r²SCAN predicts that a dilute La solute in Zr4BN3 in Pm-3m has a heat of solution of La of 0.99 eV, a heat of solution of La at saturation of 0.99 eV and a change of volume by one atom of La of 11.9 Å³. r²SCAN predicts that lanthanum dissolved at low concentration in Nb3C in Pmmn has a heat of solution of La of 2.34 eV, a heat of solution of La at saturation of 2.34 eV and a change of volume by one atom of La of 9.8 Å³.